a-Al₂O₃ (7.2 OH/nm²), reaction O-H* + Ru(EtCp)(dmpd) → O-Ru(dmpd)* + EtCpH (Ru(EtCp)(dmpd) = (2,4-dimethylpentadienyl)(ethylcyclopentadienyl)ruthenium), surface cell area 1.11 nm²; ωB97M-V//r2SCAN+rVV10 (remark: not checked against measurements; one patch of a glass that a learned potential made; the slab has a lower form); E(adsorbed products) − E(separated reactants) 0.59 eV; ΔE_rxn (separated reactants → separated products) 1.78 eV; E_des of the gaseous product 1.19 eV
Al–F bond cleavage in Al(N(CH₃)₂)2F* to give Al(N(CH₃)₂)2* and F* on the Al-terminated (100) surface of RuAl; RPBE//rev-vdW-DF2 (remark: this method puts whole depositions too far uphill); reaction energy for separately adsorbed reactants and products 0.70 eV